Simulation summary

revPBE run on SrAlGeH (P3m1, no. 156) finished: formation energy per atom = -0.55 eV/atom